β-Si3N4(0001) surface with 6.0 NH2 and 6.0 NH groups per nm², etch step (*N)2Si(OH)2 + H2O(g) + NH3(g) → (*N)Si(OH)3 + *NH + NH3(g) (H2O breaking the Si-N back bond, with NH3 as the proton's relay; once the site has reacted with 1 H2O; the site also has a dative bond to *NH2), surface unit cell of 1.50 nm² / r2SCAN+rVV10 (remark: other bonds change too) / bond length of the newly formed Si–O bond in the product state 1.63 Å / bond length of the newly formed N–H bond in the product state 1.02 Å
initially bare Rh(111), after adsorbing 4.0 Br per nm², removal of one surface atom as RhBr3(g), 0.75 nm² cell / RPBE//r2SCAN+rVV10 (remark: not checked against measurements; an upper bound; its electronic state is in doubt; r2SCAN+rVV10's magnetism here may be an artefact) / removal energy at the easiest site found, with any ligands taken from the surface 5.84 eV
In-Zn-O in the amorphous phase (In:Zn at. ratio 2:1), 12 O atoms (those within 4 Å of the defect) at an O vacancy (charge 0; the missing O was bonded to 4 In; nearest metals In at 1.4 Å, In at 2.0 Å, In at 2.4 Å, In at 2.8 Å and Zn at 3.7 Å) / DFT-r2SCAN (remark: not checked against measurements; a learned potential made the glass) / initial-state contribution to the mean oxygen 1s binding-energy shift from the same atoms in the absence of the defect 0.13 eV
amorphous In-Zn oxide (In:Zn = 1:5), O atom (neighbours Zn at 1.94 Å (which has 4 O), Zn at 1.96 Å (4 O), Zn at 1.96 Å (4 O), Zn at 2.03 Å (5 O)), defect-free, quenched sample 5, 1 eV broadening, energy scale calibrated to ZnO's measured peak / r2SCAN with half a core hole (remark: not checked against measurements; a learned potential made the glass) / cross section at the 1st of 3 maxima in the O K-edge NEXAFS spectrum 1.06 Mb / O K-edge XANES peak height (absolute cross section, 2nd of 3 peaks) 1.31 Mb / O K-edge absorption cross section at the 3rd of 3 peaks 0.60 Mb